DFT results

formula  symmetry  case  method  result
Ni<sub>2</sub>LuC  P6<sub>2</sub>22  -  PBE  unit cell dimension a 4.859 angstrom; c-axis length 7.378 angstrom
AgMo  Cmmm  +1% uniaxial strain along [001]  PBE  unit cell dimension a 3.328 angstrom; b lattice parameter 4.151 angstrom; c-axis length 4.790 angstrom; calculated density 10.23 g/cm3; average nearest-neighbour interatomic distance 2.660 angstrom; smallest first-neighbour distance of molybdenum 2.660 angstrom
BaCaZr2O6  P4/mmm  at 3 GPa  PBE  unit cell dimension a 4.161 angstrom; c-axis length 8.317 angstrom; calculated density 5.258 g/cm3; average nearest-neighbour interatomic distance 2.236 angstrom; smallest first-neighbour distance of oxygen 2.032 angstrom; first-shell O bond distance (max.) 2.126 angstrom
ordered CuTa<sub>0.5</sub>Nb<sub>0.5</sub>S<sub>3</sub>  Pmc2<sub>1</sub>  +1.6% uniaxial strain along [010]  PBE  unit cell dimension a 3.515 angstrom; b lattice parameter 12.17 angstrom; c-axis length 9.552 angstrom; calculated density 4.821 g/cm3; average nearest-neighbour interatomic distance 2.294 angstrom; smallest first-neighbour distance of tantalum 2.294 angstrom
VSe  Cmcm  at 8 GPa  PBEsol  unit cell dimension a 3.669 angstrom; b lattice parameter 5.656 angstrom; c-axis length 5.958 angstrom; calculated density 6.980 g/cm3; average nearest-neighbour interatomic distance 2.493 angstrom; smallest first-neighbour distance of vanadium 2.493 angstrom
RuPtS4  Cmmm  -  PBEsol  unit cell dimension a 7.506 angstrom; b lattice parameter 7.556 angstrom; c-axis length 3.711 angstrom; calculated density 6.697 g/cm3; average nearest-neighbour interatomic distance 2.318 angstrom
Nb<sub>2</sub>TaP<sub>3</sub>  Fdd2  -  r²SCAN  unit cell dimension a 4.713 angstrom; b lattice parameter 14.14 angstrom; c-axis length 11.43 angstrom; calculated density 8.019 g/cm3; average nearest-neighbour interatomic distance 2.533 angstrom; smallest first-neighbour distance of phosphorus 2.533 angstrom
ordered Hf<sub>0.5</sub>Zr<sub>0.5</sub>Si<sub>0.75</sub>Ge<sub>0.25</sub>  Pm  -2.4% biaxial strain in the (001) plane  PBEsol  unit cell dimension a 5.147 angstrom; b lattice parameter 3.656 angstrom; c-axis length 7.571 angstrom; calculated density 8.622 g/cm3; average nearest-neighbour interatomic distance 2.538 angstrom; smallest first-neighbour distance of zirconium 2.630 angstrom